Simulation summary

We ran DFT-PBEsol on Na2CrSnI6 (R3, rhombohedral) and found that its lowest optical phonon at the zone centre (negative if imaginary) is 36.32 cm⁻¹.